r2SCAN meta-GGA gives a (110)-oriented Ti2MoAu surface [No. 225] (11.1 Å thin film) a surface energy of 2.08 J/m2.